HfZrO3S (Pmm2), on the lattice of HfZrO3Se by MACE-MPA-0+D3(BJ) (machine-learned potential) → bulk modulus B 57 GPa
GaBP$_2$ (No. 156) by DFT-PBEsol → bulk modulus B 110 GPa
Al$_2$AsBi (No. 156), fixed Al$_2$AsSb cell by DFT (LDA) → bulk modulus B 67 GPa
Co$_3$SeSn$_2$S (No. 160) by PET-OMat-S (machine-learned potential) → bulk modulus B 97 GPa